First-principles data

When sodium trichlorostannate [#62] is calculated with r2SCAN+rVV10, the net magnetization is 0.00 μB per atom.

We ran DFT (r2SCAN) on Nb$_3$S$_5$Sc [#1] and found that its E$_{form}$ is -1.35 eV per atom.

We ran DFT-PBEsol on CuRhRuSn [#216] and found that its E$_{form}$ is -0.09 eV per atom.

When H$_4$K$_4$O [#8] is calculated with vdW-DF-cx, the net magnetization is 0.00 μB per atom.

When NbS$_2$Sn [#194] is calculated with DFT (r2SCAN), the D$_{calc}$ is 5.41 g/cm3, the E$_{hull}$ (compound itself excluded from the hull) is 0 meV/atom, the cohesive energy E$_c$ is 4.89 eV per atom and the DOS at the Fermi level is 0.28 per eV per atom. Measurements on it find a density of 5.51 g/cm³ (X-ray density, X-ray powder diffraction).

We ran an independent-particle absorption spectrum (r2SCAN+rVV10, shifted to HSE06's gap) on AuKS$_2$ [#12] (gap: HSE06, wavelength: 450, thickness: 500) and found that its computed optical absorption edge minus bandgap is 1.11 eV, its real part of the complex refractive index at 450 nm is 3.21 and its optical birefringence at 450 nm is 2.219.

We ran DFT (r2SCAN) on Al$_3$Zn [#221] (wavelength: 200, thickness: 10) and found that its chroma C* is 2, its solar absorptance of a flat surface is 11 %, its light transmittance τ$_v$ for a 10-nm-thick layer is 7 % and its energy width of the hyperbolic regime is 0.00 eV.

We ran rev-vdW-DF2 on F$_6$KRa$_3$ [#166] and found that its cell volume per atom is 25.6 Å³/atom.

We ran PBEsol, harmonic on LaIrGe3 [I4mm] (element: La) and found that its softest optical mode frequency at q = 0 in GGA-PBEsol (negative if unstable) is 94 cm⁻¹, its highest Γ-point phonon frequency without LO-TO splitting (PBEsol) is 261 cm⁻¹, its lowest phonon frequency at cell-doubling q-points (PBEsol, negative if imaginary) is 58 cm⁻¹, its largest imaginary phonon frequency from PBEsol (shown as negative, 0 if none) is 0 cm⁻¹, its maximum lattice vibrational frequency at the PBEsol level is 281 cm⁻¹ and its PBEsol mean phonon frequency ⟨ω⟩ is 148 cm⁻¹.

When ZrOSe [P213] is calculated with hybrid DFT (HSE06), the computed E$_g$ is 2.95 eV.

When BaHgO2 [R-3m] is calculated with DFT (r2SCAN), the D$_{calc}$ is 6.44 g/cm3, the E$_{hull}$ (compound itself excluded from the hull) is -171 meV/atom and the cohesive energy E$_c$ is 3.82 eV per atom.

We ran hybrid DFT (HSE06) on bismuth(III) bromide [#12] and found that its computed E$_g$^dir is 3.49 eV.